Relaxed structures from a DFT study of Pd at the coincidence interface of Ru(0001) with O-terminated α-quartz SiO2(0001)

They can include metastable forms and reference structures, such as a clean host or a free molecule. Learned potentials proposed many of the starting structures, and made any amorphous part.

A periodic cell (O48PdRu90Si20), relaxed in r2SCAN with the first 25 atoms held:
159
Lattice="9.4652 2.342 0 -6.7608 7.0261 0 0.3336 -0.0335 25.4261" pbc="T T T"
Si 2.09 1.326 21.896
Si 6.592 3.058 21.914
Si 3.557 6.033 21.892
Si -1.089 5.077 21.99
O 6.552 4.449 22.728
O 3.452 4.636 22.679
O 1.813 2.608 22.83
O -4.709 7.048 22.891
O 6.249 1.89 23.028
O -1.665 6.231 23.013
O 3.222 7.204 22.991
O -0.812 3.856 23.058
Ru -3.401 7.061 24.588
Ru -0.599 7.055 24.646
Ru 7.449 2.318 24.739
Ru -0.624 2.4 24.715
Ru 2.076 2.408 24.726
Ru 4.856 2.367 24.683
Ru -1.95 4.682 24.677
Ru 0.694 4.678 24.705
Ru 3.458 4.68 24.659
Ru 6.185 4.686 24.655
Ru 2.101 7.044 24.679
Ru -5.979 7.071 24.673
Ru 4.692 7.06 24.674
Ru 1.762 0.833 1.287
Ru -2.32 3.177 1.303
Ru 0.4 3.174 1.322
Ru 3.114 3.179 1.303
Ru 5.806 3.2 1.317
Ru 8.522 3.175 1.298
Ru -3.662 5.537 1.266
Ru -0.963 5.541 1.286
Ru 1.751 5.517 1.28
Ru 4.461 5.524 1.281
Ru -2.302 7.858 1.279
Ru 0.398 7.862 1.329
Ru 3.085 7.869 1.31
Ru -0.955 2.4 3.444
Ru 1.761 2.401 3.444
Ru 4.449 2.401 3.428
Ru 7.166 2.411 3.448
Ru -2.318 4.749 3.42
Ru 0.405 4.749 3.424
Ru 3.104 4.745 3.437
Ru 5.796 4.752 3.434
Ru -6.36 7.094 3.435
Ru -3.654 7.087 3.428
Ru -0.957 7.089 3.437
Ru 1.75 7.077 3.436
Ru 4.458 7.084 3.427
Ru 1.757 0.838 5.579
Ru -2.309 3.184 5.567
Ru 0.401 3.183 5.576
Ru 3.106 3.184 5.574
Ru 5.803 3.181 5.585
Ru 8.514 3.179 5.582
Ru -3.662 5.528 5.57
Ru -0.956 5.527 5.569
Ru 1.75 5.52 5.587
Ru 4.454 5.527 5.574
Ru -2.307 7.868 5.582
Ru 0.396 7.863 5.571
Ru 3.102 7.862 5.585
Ru -0.955 2.403 7.7
Ru 1.752 2.396 7.716
Ru 4.458 2.396 7.718
Ru 7.157 2.402 7.711
Ru -2.297 4.746 7.706
Ru 0.39 4.742 7.703
Ru 3.111 4.743 7.72
Ru 5.802 4.733 7.714
Ru -6.349 7.088 7.702
Ru -3.65 7.086 7.719
Ru -0.968 7.09 7.72
Ru 1.745 7.085 7.711
Ru 4.459 7.073 7.714
Ru 1.798 0.826 9.846
Ru -2.313 3.17 9.814
Ru 0.391 3.164 9.815
Ru 3.115 3.197 9.837
Ru 8.519 3.188 9.82
Ru 1.77 5.509 9.841
Ru 3.104 7.841 9.806
Ru 0.376 7.856 9.845
Ru 5.809 3.156 9.877
Ru -3.654 5.534 9.851
Ru 4.446 5.495 9.864
Ru -0.962 5.552 9.855
Ru -2.319 7.856 9.906
Ru 0.415 4.722 11.821
Ru -6.397 7.02 11.807
Ru 1.715 7.103 11.841
Ru -0.961 2.403 11.868
Ru 7.256 2.42 11.889
Ru 4.465 2.524 11.933
Ru -2.306 4.656 11.857
Ru 5.848 4.787 11.898
Ru 4.433 7.117 11.851
Pd 1.738 2.347 12.026
Ru 3.034 4.736 12.005
Ru -3.696 6.929 12.046
Ru -0.855 7.028 12.014
O -2.23 8.002 13.374
O 8.87 2.164 13.58
O -3.032 3.65 13.562
O 1.53 4.591 13.586
O -4.57 5.743 13.704
O 0.45 6.956 13.656
O -0.798 2.398 13.83
O 3.912 3.365 13.751
Si -0.333 1.066 14.607
Si 4.477 2.129 14.624
Si -3.735 4.67 14.615
Si 1.035 5.77 14.611
O 1.212 1.28 15.056
O 5.944 2.531 15.138
O 2.249 6.41 15.448
O -2.598 5.423 15.483
O -0.011 5.12 15.64
O 4.824 6.14 15.624
O 3.625 1.581 15.869
O 8.368 3.009 15.977
Si 2.103 1.351 16.395
Si 6.889 2.592 16.449
Si -1.382 5.013 16.471
Si 3.453 6.062 16.459
O -1.563 3.517 17.043
O 3.256 4.583 17.066
O 0.071 8.16 17.122
O -4.773 7.013 17.233
O 1.671 2.563 17.379
O 6.442 3.708 17.532
O -1.362 6.034 17.718
O 3.467 7.093 17.689
Si -2.245 2.62 18.206
Si 2.372 3.79 18.165
Si -0.719 7.389 18.299
Si -5.475 6.107 18.373
O 1.242 4.731 18.845
O 4.84 1.246 18.889
O 6.101 5.821 18.979
O 2.675 9.13 19.017
O -1.116 2.129 19.256
O 3.309 3.287 19.365
O -4.351 5.824 19.507
O 0.351 7.095 19.468
Si 4.304 2.23 20.046
Si 1.154 5.825 20.042
Si -0.422 0.919 20.075
Si -3.569 4.563 20.155
O 2.623 6.202 20.574
O 0.961 1.378 20.745
O 5.523 3.037 20.71
O -2.118 4.935 20.764
O 3.537 1.37 21.173
O 8.041 2.752 21.24
O 0.359 5.324 21.351
O 5.051 6.311 21.371

A periodic cell (O48PdRu90Si20), relaxed in r2SCAN with the first 25 atoms held:
159
Lattice="9.4652 2.342 0 -6.7608 7.0261 0 0.3336 -0.0335 25.4261" pbc="T T T"
Si 2.09 1.326 21.896
Si 6.592 3.058 21.914
Si 3.557 6.033 21.892
Si -1.089 5.077 21.99
O 6.552 4.449 22.728
O 3.452 4.636 22.679
O 1.813 2.608 22.83
O -4.709 7.048 22.891
O 6.249 1.89 23.028
O -1.665 6.231 23.013
O 3.222 7.204 22.991
O -0.812 3.856 23.058
Ru -3.401 7.061 24.588
Ru -0.599 7.055 24.646
Ru 7.449 2.318 24.739
Ru -0.624 2.4 24.715
Ru 2.076 2.408 24.726
Ru 4.856 2.367 24.683
Ru -1.95 4.682 24.677
Ru 0.694 4.678 24.705
Ru 3.458 4.68 24.659
Ru 6.185 4.686 24.655
Ru 2.101 7.044 24.679
Ru -5.979 7.071 24.673
Ru 4.692 7.06 24.674
Ru 1.759 0.832 1.29
Ru -2.322 3.177 1.303
Ru 0.397 3.176 1.325
Ru 3.111 3.179 1.306
Ru 5.802 3.2 1.314
Ru 8.517 3.175 1.295
Ru -3.665 5.539 1.264
Ru -0.966 5.541 1.286
Ru 1.748 5.518 1.28
Ru 4.457 5.525 1.28
Ru -2.305 7.858 1.278
Ru 0.395 7.863 1.326
Ru 3.082 7.872 1.311
Ru -0.966 2.401 3.444
Ru 1.754 2.401 3.433
Ru 4.444 2.402 3.431
Ru -2.327 4.747 3.422
Ru 3.097 4.747 3.438
Ru 0.395 4.753 3.426
Ru 5.789 4.753 3.431
Ru -6.368 7.095 3.435
Ru -3.66 7.089 3.433
Ru -0.964 7.091 3.43
Ru 1.742 7.081 3.432
Ru 4.451 7.086 3.428
Ru 7.156 2.411 3.457
Ru 1.747 0.84 5.577
Ru -2.322 3.185 5.581
Ru 0.388 3.186 5.571
Ru 3.094 3.186 5.572
Ru 5.791 3.183 5.586
Ru 8.501 3.182 5.57
Ru -3.674 5.53 5.571
Ru -0.97 5.527 5.57
Ru 1.739 5.524 5.573
Ru 4.442 5.533 5.574
Ru -2.318 7.868 5.582
Ru 0.383 7.866 5.569
Ru 3.092 7.869 5.594
Ru 0.392 0.071 7.705
Ru -0.973 2.401 7.7
Ru 1.736 2.397 7.707
Ru 4.44 2.398 7.724
Ru 7.14 2.405 7.721
Ru -2.319 4.744 7.708
Ru 0.37 4.746 7.705
Ru 3.092 4.749 7.717
Ru 5.782 4.736 7.705
Ru -3.666 7.095 7.73
Ru -0.981 7.094 7.704
Ru 1.729 7.094 7.699
Ru 4.441 7.084 7.719
Ru -2.333 3.161 9.831
Ru 0.363 3.167 9.812
Ru 3.098 3.201 9.849
Ru 8.489 3.192 9.822
Ru 1.737 5.523 9.815
Ru 0.355 7.857 9.821
Ru 3.076 7.865 9.818
Ru 1.77 0.831 9.866
Ru 5.779 3.163 9.877
Ru -3.672 5.543 9.853
Ru 4.418 5.519 9.856
Ru -0.989 5.554 9.852
Ru -2.327 7.862 9.911
Ru 1.709 2.423 11.849
Ru 0.391 4.703 11.801
Ru -6.402 7.051 11.835
Ru 1.685 7.075 11.839
Ru -0.935 2.423 11.885
Ru -2.32 4.658 11.864
Ru 2.981 4.752 11.912
Ru 5.756 4.82 11.903
Ru 4.43 7.132 11.855
Ru 4.382 2.542 11.956
Ru -0.876 7.024 12.009
Pd 7.142 2.441 12.054
Ru -3.765 6.986 12.053
O -2.25 7.966 13.368
O -3.038 3.622 13.556
O 1.518 4.512 13.562
O 0.487 6.916 13.642
O -4.52 5.743 13.707
O 2.394 9.151 13.66
O -0.805 2.345 13.842
O 3.935 3.319 13.82
Si -0.235 1.068 14.644
Si 4.525 2.074 14.647
Si -3.693 4.668 14.619
Si 1.079 5.717 14.587
O 1.284 1.401 15.1
O 6.024 2.442 15.109
O -2.521 5.414 15.443
O 2.327 6.345 15.379
O 0.054 5.116 15.667
O 4.891 6.166 15.669
O 3.708 1.538 15.926
O 8.436 2.984 15.991
Si 2.172 1.364 16.439
Si 6.946 2.575 16.436
Si -1.334 5.018 16.471
Si 3.491 6.054 16.452
O -1.525 3.529 17.053
O 3.301 4.586 17.087
O -4.77 7.001 17.224
O 0.12 8.168 17.161
O 1.746 2.552 17.449
O 6.466 3.721 17.476
O -1.352 6.055 17.704
O 3.437 7.102 17.667
Si -2.231 2.618 18.189
Si 2.409 3.818 18.196
Si -0.72 7.407 18.308
Si -5.48 6.1 18.364
O 1.259 4.763 18.835
O 4.826 1.271 18.872
O 6.109 5.81 18.967
O 2.68 9.124 19.023
O -1.119 2.115 19.25
O 3.327 3.342 19.421
O -4.352 5.806 19.493
O 0.315 7.102 19.506
Si 1.149 5.838 20.049
Si -0.42 0.914 20.077
Si 4.305 2.239 20.052
Si -3.566 4.55 20.145
O 2.615 6.222 20.582
O 0.963 1.381 20.744
O 5.539 3.029 20.704
O -2.12 4.931 20.764
O 3.538 1.369 21.172
O 8.048 2.755 21.25
O 0.363 5.307 21.352
O 5.049 6.298 21.359

A periodic cell (O48PdRu90Si20), relaxed in r2SCAN with the first 25 atoms held:
159
Lattice="9.4652 2.342 0 -6.7608 7.0261 0 0.3336 -0.0335 25.4261" pbc="T T T"
Si 2.09 1.326 21.896
Si 6.592 3.058 21.914
Si 3.557 6.033 21.892
Si -1.089 5.077 21.99
O 6.552 4.449 22.728
O 3.452 4.636 22.679
O 1.813 2.608 22.83
O -4.709 7.048 22.891
O 6.249 1.89 23.028
O -1.665 6.231 23.013
O 3.222 7.204 22.991
O -0.812 3.856 23.058
Ru -3.401 7.061 24.588
Ru -0.599 7.055 24.646
Ru 7.449 2.318 24.739
Ru -0.624 2.4 24.715
Ru 2.076 2.408 24.726
Ru 4.856 2.367 24.683
Ru -1.95 4.682 24.677
Ru 0.694 4.678 24.705
Ru 3.458 4.68 24.659
Ru 6.185 4.686 24.655
Ru 2.101 7.044 24.679
Ru -5.979 7.071 24.673
Ru 4.692 7.06 24.674
Ru 1.761 0.835 1.289
Ru -2.32 3.18 1.3
Ru 0.399 3.178 1.325
Ru 3.115 3.181 1.305
Ru 5.805 3.203 1.317
Ru 8.521 3.176 1.297
Ru -3.662 5.54 1.261
Ru -0.963 5.543 1.284
Ru 1.752 5.52 1.279
Ru 4.462 5.527 1.28
Ru -2.302 7.859 1.279
Ru 0.399 7.865 1.329
Ru 3.086 7.874 1.311
Ru -0.958 2.408 3.443
Ru 1.76 2.407 3.434
Ru 4.45 2.405 3.436
Ru 7.164 2.416 3.446
Ru -2.318 4.754 3.433
Ru 0.403 4.756 3.425
Ru 3.106 4.751 3.438
Ru 5.795 4.761 3.431
Ru -6.361 7.102 3.437
Ru -3.652 7.092 3.427
Ru -0.958 7.093 3.43
Ru 1.75 7.083 3.435
Ru 4.459 7.089 3.423
Ru 1.759 0.849 5.577
Ru -2.309 3.194 5.569
Ru 0.4 3.193 5.585
Ru 3.108 3.194 5.573
Ru 5.803 3.191 5.58
Ru 8.514 3.189 5.568
Ru -3.659 5.538 5.569
Ru -0.955 5.535 5.574
Ru 1.753 5.53 5.575
Ru 4.457 5.538 5.586
Ru -2.307 7.875 5.582
Ru 0.395 7.873 5.569
Ru 3.105 7.876 5.581
Ru 0.413 0.083 7.707
Ru -0.957 2.417 7.699
Ru 1.754 2.41 7.707
Ru 4.465 2.404 7.736
Ru 7.156 2.415 7.709
Ru 5.806 4.747 7.71
Ru -2.3 4.753 7.72
Ru 0.39 4.762 7.702
Ru 3.118 4.757 7.721
Ru -3.647 7.101 7.713
Ru -0.961 7.104 7.71
Ru 1.749 7.105 7.704
Ru 4.459 7.092 7.705
Ru -2.318 3.175 9.829
Ru 0.382 3.185 9.816
Ru 3.126 3.206 9.847
Ru 8.512 3.205 9.811
Ru 1.774 5.542 9.811
Ru -3.659 5.553 9.832
Ru 0.381 7.872 9.844
Ru 3.109 7.879 9.801
Ru 1.797 0.847 9.862
Ru 5.806 3.178 9.878
Ru 4.457 5.527 9.871
Ru -0.971 5.568 9.862
Ru -2.315 7.865 9.92
Ru 0.358 0.061 11.81
Ru 1.739 2.429 11.85
Ru 0.47 4.746 11.792
Ru 1.733 7.107 11.836
Ru -0.908 2.396 11.873
Ru 7.258 2.434 11.888
Ru 3.014 4.745 11.912
Ru 5.777 4.78 11.942
Ru 4.425 7.156 11.856
Ru 4.45 2.551 11.954
Pd -2.239 4.713 12.015
Ru -0.816 7.092 12.005
Ru -3.737 7.013 12.055
O -2.231 7.952 13.364
O 8.883 2.177 13.585
O 1.559 4.528 13.564
O 6.301 5.736 13.639
O -4.514 5.652 13.697
O 0.505 6.917 13.653
O -0.744 2.416 13.831
O 3.893 3.284 13.806
Si -0.31 1.075 14.613
Si 4.489 2.051 14.647
Si -3.706 4.564 14.625
Si 1.102 5.722 14.593
O 1.239 1.262 15.058
O 5.963 2.456 15.142
O -2.48 5.324 15.36
O 2.34 6.368 15.391
O 0.091 5.089 15.672
O 4.893 6.188 15.776
O 3.655 1.481 15.897
O 8.377 3.026 15.976
Si 2.12 1.292 16.407
Si 6.905 2.586 16.45
Si -1.319 4.983 16.437
Si 3.466 6.042 16.495
O -1.518 3.508 17.055
O 3.251 4.552 17.068
O -4.805 6.94 17.214
O 0.117 8.17 17.155
O 1.704 2.501 17.4
O 6.443 3.718 17.511
O -1.367 6.048 17.647
O 3.383 7.057 17.739
Si -2.238 2.621 18.2
Si 2.378 3.754 18.171
Si -0.714 7.375 18.286
Si -5.51 6.074 18.384
O 4.843 1.224 18.888
O 1.242 4.688 18.852
O 6.108 5.827 18.967
O 2.661 9.131 19.026
O -1.129 2.125 19.268
O 3.324 3.277 19.374
O -4.373 5.809 19.51
O 0.335 7.048 19.464
Si 4.313 2.211 20.046
Si 1.155 5.793 20.04
Si -0.425 0.92 20.084
Si -3.57 4.558 20.152
O 2.619 6.19 20.575
O 0.963 1.382 20.744
O 5.534 3.022 20.704
O -2.122 4.941 20.764
O 3.54 1.361 21.177
O 8.049 2.753 21.257
O 0.364 5.303 21.356
O 5.052 6.3 21.368

A periodic cell (O48PdRu90Si20), relaxed in r2SCAN with the first 25 atoms held:
159
Lattice="9.4652 2.342 0 -6.7608 7.0261 0 0.3336 -0.0335 25.4261" pbc="T T T"
Si 2.09 1.326 21.896
Si 6.592 3.058 21.914
Si 3.557 6.033 21.892
Si -1.089 5.077 21.99
O 6.552 4.449 22.728
O 3.452 4.636 22.679
O 1.813 2.608 22.83
O -4.709 7.048 22.891
O 6.249 1.89 23.028
O -1.665 6.231 23.013
O 3.222 7.204 22.991
O -0.812 3.856 23.058
Ru -3.401 7.061 24.588
Ru -0.599 7.055 24.646
Ru 7.449 2.318 24.739
Ru -0.624 2.4 24.715
Ru 2.076 2.408 24.726
Ru 4.856 2.367 24.683
Ru -1.95 4.682 24.677
Ru 0.694 4.678 24.705
Ru 3.458 4.68 24.659
Ru 6.185 4.686 24.655
Ru 2.101 7.044 24.679
Ru -5.979 7.071 24.673
Ru 4.692 7.06 24.674
Ru 1.761 0.833 1.286
Ru -2.321 3.178 1.302
Ru 0.399 3.176 1.324
Ru 3.114 3.18 1.306
Ru 5.804 3.202 1.318
Ru 8.52 3.176 1.297
Ru -3.664 5.54 1.262
Ru -0.964 5.541 1.287
Ru 1.75 5.519 1.279
Ru 4.459 5.525 1.28
Ru -2.304 7.858 1.274
Ru 0.398 7.863 1.327
Ru 3.085 7.872 1.31
Ru -0.96 2.405 3.446
Ru 1.757 2.403 3.429
Ru 4.448 2.402 3.43
Ru 7.162 2.412 3.445
Ru 3.1 4.746 3.439
Ru -2.322 4.751 3.416
Ru 0.4 4.755 3.428
Ru 5.792 4.757 3.433
Ru -6.363 7.097 3.434
Ru -3.656 7.09 3.436
Ru -0.96 7.092 3.43
Ru 1.747 7.082 3.435
Ru 4.456 7.088 3.424
Ru 1.752 0.844 5.575
Ru -2.315 3.19 5.566
Ru 0.395 3.189 5.571
Ru 3.101 3.189 5.581
Ru 5.799 3.188 5.583
Ru 8.509 3.185 5.568
Ru -3.666 5.531 5.568
Ru -0.962 5.531 5.578
Ru 1.746 5.528 5.574
Ru 4.448 5.531 5.571
Ru -2.312 7.871 5.571
Ru 0.39 7.868 5.569
Ru 3.1 7.87 5.588
Ru 0.401 0.072 7.698
Ru -0.965 2.411 7.702
Ru 1.744 2.403 7.697
Ru 4.457 2.403 7.722
Ru 7.15 2.41 7.707
Ru 3.108 4.748 7.722
Ru 5.795 4.741 7.715
Ru -2.31 4.751 7.706
Ru 0.381 4.755 7.707
Ru -3.661 7.09 7.72
Ru -0.971 7.102 7.715
Ru 1.74 7.098 7.711
Ru 4.45 7.082 7.705
Ru 1.775 0.849 9.836
Ru -2.32 3.178 9.825
Ru 0.377 3.182 9.812
Ru 8.504 3.201 9.814
Ru -3.663 5.526 9.839
Ru 1.764 5.528 9.821
Ru 0.372 7.865 9.847
Ru 3.112 7.862 9.815
Ru 3.117 3.194 9.861
Ru 5.794 3.166 9.887
Ru 4.441 5.517 9.86
Ru -0.977 5.568 9.865
Ru -2.313 7.866 9.866
Ru 0.336 0.047 11.812
Ru 1.705 2.444 11.849
Ru 0.426 4.723 11.801
Ru 1.701 7.094 11.837
Ru -0.934 2.424 11.869
Ru 7.267 2.427 11.892
Ru -2.313 4.648 11.878
Ru 3.039 4.742 11.934
Ru 5.82 4.804 11.905
Ru 4.424 7.128 11.887
Ru 4.457 2.517 11.969
Ru -0.834 7.083 12.025
Pd -3.686 7.052 12.063
O -2.057 8.063 13.465
O 8.848 2.195 13.583
O -3.019 3.56 13.576
O 1.521 4.5 13.563
O 0.537 6.915 13.644
O -0.711 2.424 13.829
O 3.926 3.368 13.775
O -4.77 5.468 13.79
Si -0.29 1.08 14.615
Si 1.078 5.698 14.594
Si 4.545 2.177 14.677
Si -3.77 4.529 14.653
O 1.273 1.241 15.035
O 5.98 2.658 15.205
O -2.625 5.366 15.445
O 2.323 6.279 15.426
O -0.018 5.121 15.614
O 4.911 5.977 15.746
O 3.671 1.605 15.904
O 8.424 3.045 16
Si 2.142 1.336 16.392
Si -1.392 5.017 16.439
Si 6.949 2.63 16.491
Si 3.489 5.99 16.499
O -1.541 3.535 17.059
O 0.103 8.175 17.114
O 3.269 4.544 17.16
O -4.738 6.997 17.23
O 1.659 2.534 17.373
O 6.514 3.703 17.614
O -1.376 6.07 17.66
O 3.453 7.1 17.663
Si -2.209 2.655 18.239
Si 2.343 3.741 18.205
Si -0.707 7.397 18.276
Si -5.482 6.109 18.357
O 4.861 1.25 18.893
O 1.211 4.688 18.871
O 6.111 5.844 18.985
O 2.67 9.162 18.984
O -1.08 2.191 19.301
O 3.255 3.227 19.418
O 0.357 7.072 19.443
O -4.382 5.824 19.517
Si 1.151 5.81 20.042
Si -0.418 0.931 20.07
Si 4.304 2.204 20.065
Si -3.576 4.579 20.162
O 2.625 6.188 20.568
O 0.969 1.365 20.745
O 5.508 3.039 20.723
O -2.122 4.955 20.766
O 3.551 1.335 21.196
O 8.035 2.752 21.224
O 0.361 5.337 21.364
O 5.053 6.315 21.379

A periodic cell (O48PdRu90Si20), relaxed in r2SCAN with the first 25 atoms held:
159
Lattice="9.4652 2.342 0 -6.7608 7.0261 0 0.3336 -0.0335 25.4261" pbc="T T T"
Si 2.09 1.326 21.896
Si 6.592 3.058 21.914
Si 3.557 6.033 21.892
Si -1.089 5.077 21.99
O 6.552 4.449 22.728
O 3.452 4.636 22.679
O 1.813 2.608 22.83
O -4.709 7.048 22.891
O 6.249 1.89 23.028
O -1.665 6.231 23.013
O 3.222 7.204 22.991
O -0.812 3.856 23.058
Ru -3.401 7.061 24.588
Ru -0.599 7.055 24.646
Ru 7.449 2.318 24.739
Ru -0.624 2.4 24.715
Ru 2.076 2.408 24.726
Ru 4.856 2.367 24.683
Ru -1.95 4.682 24.677
Ru 0.694 4.678 24.705
Ru 3.458 4.68 24.659
Ru 6.185 4.686 24.655
Ru 2.101 7.044 24.679
Ru -5.979 7.071 24.673
Ru 4.692 7.06 24.674
Ru 1.768 0.84 1.29
Ru -2.313 3.185 1.302
Ru 0.406 3.184 1.325
Ru 3.121 3.187 1.303
Ru 5.812 3.209 1.314
Ru 8.528 3.183 1.296
Ru -3.657 5.545 1.265
Ru -0.955 5.548 1.287
Ru 1.756 5.527 1.279
Ru 4.466 5.531 1.281
Ru -2.296 7.865 1.273
Ru 0.404 7.871 1.328
Ru 3.092 7.879 1.309
Ru 0.414 0.087 3.44
Ru -0.943 2.419 3.445
Ru 1.775 2.42 3.429
Ru 4.466 2.419 3.439
Ru 7.178 2.429 3.442
Ru -2.305 4.767 3.417
Ru 0.418 4.771 3.425
Ru 3.118 4.764 3.435
Ru 5.81 4.771 3.432
Ru -3.638 7.107 3.42
Ru -0.945 7.109 3.433
Ru 1.762 7.098 3.436
Ru 4.472 7.103 3.428
Ru 1.781 0.87 5.583
Ru -2.285 3.216 5.566
Ru 0.423 3.216 5.57
Ru 3.128 3.215 5.566
Ru 5.828 3.216 5.591
Ru 8.539 3.212 5.568
Ru -3.637 5.558 5.571
Ru -0.933 5.556 5.568
Ru 1.774 5.555 5.576
Ru 4.476 5.559 5.578
Ru -2.282 7.896 5.568
Ru 0.417 7.894 5.579
Ru 3.128 7.896 5.578
Ru 0.447 0.107 7.717
Ru -0.915 2.448 7.704
Ru 1.784 2.442 7.697
Ru 4.493 2.448 7.722
Ru 7.189 2.446 7.694
Ru -2.264 4.787 7.715
Ru 0.42 4.792 7.707
Ru 3.142 4.793 7.712
Ru 5.838 4.782 7.705
Ru -3.619 7.125 7.71
Ru -0.93 7.128 7.717
Ru 1.772 7.134 7.713
Ru 4.489 7.119 7.715
Ru -2.259 3.217 9.827
Ru 0.447 3.213 9.822
Ru 3.134 3.245 9.823
Ru 5.861 3.218 9.849
Ru 8.556 3.238 9.81
Ru -3.62 5.567 9.84
Ru 1.794 5.576 9.823
Ru -2.264 7.905 9.842
Ru 3.143 7.901 9.814
Ru 1.832 0.885 9.863
Ru -0.931 5.598 9.888
Ru 4.487 5.555 9.864
Ru 0.399 7.912 9.851
Ru 0.399 0.081 11.813
Ru 0.493 4.763 11.831
Ru 1.736 7.145 11.843
Ru 1.85 2.434 11.922
Ru -0.847 2.451 11.861
Ru 7.319 2.489 11.883
Ru -2.311 4.702 11.892
Ru 3.044 4.846 11.925
Ru 5.897 4.87 11.895
Ru -3.543 7.078 11.914
Ru 4.478 7.206 11.873
Pd 4.548 2.558 11.968
Ru -0.878 7.071 12.128
O 8.784 2.215 13.515
O -3.072 3.571 13.602
O 1.593 4.697 13.604
O 3.176 2.555 13.657
O 0.489 7.036 13.667
O -2.29 7.338 13.659
O -0.769 2.458 13.806
O -4.904 5.412 13.818
Si -0.505 1.085 14.604
Si 4.137 1.642 14.602
Si 0.943 5.79 14.635
Si -3.956 4.43 14.683
O 5.457 2.484 15.073
O 0.967 1.203 15.228
O -0.262 5.099 15.451
O -2.893 5.188 15.636
O 4.628 5.786 15.622
O 2.051 6.37 15.648
O 7.956 3.014 15.781
O 3.429 1.198 15.983
Si 6.512 2.561 16.309
Si -1.525 4.88 16.434
Si 1.909 1.082 16.516
Si 3.292 5.815 16.523
O -1.57 3.371 17.024
O 2.955 4.31 16.987
O -0.184 8.12 16.977
O -5.076 6.672 17.178
O 6.216 3.662 17.467
O 1.589 2.217 17.628
O -1.41 5.897 17.681
O 3.449 6.72 17.85
Si 2.274 3.547 18.236
Si 7.173 4.791 18.153
Si -0.756 7.265 18.22
Si 3.907 8.151 18.439
O 1.194 4.481 18.999
O 6.165 5.667 19.046
O -1.894 8.086 18.995
O -1.14 1.833 19.107
O 0.457 6.957 19.238
O 2.667 8.844 19.195
O 3.394 3.197 19.324
O -4.302 5.685 19.454
Si 1.167 5.743 20.018
Si -0.408 0.772 20.082
Si 4.347 2.144 20.057
Si -3.528 4.458 20.158
O 2.63 6.141 20.564
O 0.967 1.331 20.722
O 5.56 2.99 20.688
O -2.092 4.875 20.762
O 3.552 1.362 21.218
O 8.064 2.742 21.304
O 0.34 5.433 21.368
O 5.061 6.292 21.393
